first transition state in the aqueous cleavage of the Si-O bond of Si(OH)F2-OSiH3 (a cluster model of SiO2) by H2O2 (keeping its O-O bond), 3 further explicit waters, etchant at 1 mol/L, associative path; at this point: Si-O forms and H transfer / B3LYP-D4/C-PCM / interatomic distance r(Si-O) for the bond to the departing group: 1.662 Å / absolute value of the imaginary frequency: 419 cm⁻¹ / forming Si–O bond distance: 1.899 Å / entering group–reaction centre–leaving group angle: 91 deg
reaction of SiH$_{2}$Cl$_{2}$ with CH$_{3}$CH(CH$_{3}$)OH to form SiH$_{2}$ClOCH(CH$_{3}$)$_{2}$ and HCl in the gas phase / ωB97X-D3(BJ) / length of the newly formed Si–O bond in the first product: 1.63 Å / Mayer bond order (MBO) of the newly formed Si–O bond in the first product: 1.21 / charge on Si in the first product from Hirshfeld population analysis: 0.40 e / r(H–Cl) for the bond formed in the second product: 1.28 Å / BO_Mayer(H–Cl) of the new bond in product 2: 0.99
first transition state in the aqueous cleavage of the Si-O bond of Si(OSiH3)2(CH3)-OSiH3 (a cluster model of a low-k organosilicate) by HF with HCl, 3 further explicit waters, etchant at 1 mol/L, its parts already together, associative path; at this point: Si-F forms and 3 H transfers / B3LYP-D4/C-PCM / interatomic distance r(Si-O) for the bond to the departing group: 1.644 Å / absolute value of the imaginary frequency: 141 cm⁻¹ / forming Si–F bond distance: 2.088 Å / entering group–reaction centre–leaving group angle: 84 deg
the intermediate in the aqueous cleavage of the Si-O bond of SiF3-OSiF3 (a cluster model of SiO2) by OH⁻, 3 further explicit waters, etchant at 1 mol/L, associative path; at this point: adduct / B3LYP-D4/C-PCM / interatomic distance r(Si-O) for the bond to the departing group: 1.698 Å
fourth transition state in the aqueous cleavage of the Si-O bond of Si(OSiH3)2(OH)-OH (a cluster model of SiO2) by HF with H3O⁺, 3 further explicit waters, etchant at 1 mol/L, its parts already together, associative path; at this point: H transfer / B3LYP-D4/C-PCM / interatomic distance r(Si-O) for the bond to the departing group: 1.724 Å / absolute value of the imaginary frequency: 461 cm⁻¹
first transition state in the aqueous cleavage of the Si-O bond of Si(NHSiH3)2(OH)-OSiH3 (a cluster model of silicon oxynitride) by H3PO4, 3 further explicit waters, etchant at 1 mol/L, associative path; at this point: Si-O forms / B3LYP-D4/C-PCM / interatomic distance r(Si-O) for the bond to the departing group: 1.676 Å / absolute value of the imaginary frequency: 78 cm⁻¹ / forming Si–O bond distance: 2.227 Å / entering group–reaction centre–leaving group angle: 173 deg
the second transition state in the aqueous cleavage of the Si-O bond of SiF3-OSi(OH)3 (a cluster model of SiO2) by H3PO4 with H3O⁺, 3 further explicit waters, etchant at 1 mol/L, its parts already together, associative path; at this point: Si-O forms / B3LYP-D4/C-PCM / interatomic distance r(Si-O) for the bond to the departing group: 1.688 Å / absolute value of the imaginary frequency: 64 cm⁻¹ / forming Si–O bond distance: 2.784 Å / entering group–reaction centre–leaving group angle: 76 deg
second transition state in the aqueous cleavage of the Si-O bond of Si(OH)2-O in the ring Si(OH)2O(SiH2O)3 (a cluster model of SiO2) by water, 3 further explicit waters, in pure water, associative path; at this point: 2 H transfers / B3LYP-D4/C-PCM / interatomic distance r(Si-O) for the bond to the departing group: 1.686 Å / absolute value of the imaginary frequency: 586 cm⁻¹
first intermediate in the aqueous cleavage of the Si-O bond of Si((CH2)3NH2)(OH)2-OSiH3 (a cluster model of a low-k film or a silane's monolayer) by water, 3 further explicit waters, in pure water, associative path; at this point: adduct / B3LYP-D4/C-PCM / interatomic distance r(Si-O) for the bond to the departing group: 1.729 Å
second transition state for Si–O bond cleavage in Si(OSiH$_{3}$)F$_{2}$-OSiH$_{3}$ (SiO$_{2}$ cluster model) by HF in aqueous solution, 3 further explicit waters, etchant at 1 mol/L, associative path; at this point: H transfer / B3LYP-D4/C-PCM / interatomic distance r(Si-O) for the bond to the departing group: 1.820 Å / absolute value of the imaginary frequency: 284 cm⁻¹
first transition state in the aqueous cleavage of the Si-O bond of SiF3-OSi(OH)3 (a cluster model of SiO2) by HF2⁻ with NH4⁺, 3 further explicit waters, etchant at 1 mol/L, its parts already together, associative path; at this point: Si-F forms and H transfer / B3LYP-D4/C-PCM / interatomic distance r(Si-O) for the bond to the departing group: 1.589 Å / absolute value of the imaginary frequency: 94 cm⁻¹ / forming Si–F bond distance: 2.330 Å / entering group–reaction centre–leaving group angle: 83 deg
second intermediate in the aqueous cleavage of the Si-O bond of Si(OPO(OH)2)(OSiH3)2-OSiH3 (a cluster model of SiO2) by HF with H3O⁺, 3 further explicit waters, etchant at 1 mol/L, its parts already together, associative path; at this point: adduct / B3LYP-D4/C-PCM / interatomic distance r(Si-O) for the bond to the departing group: 1.912 Å / new-bond length d(Si–F): 1.708 Å / ∠(new ligand–central atom–leaving group): 177 deg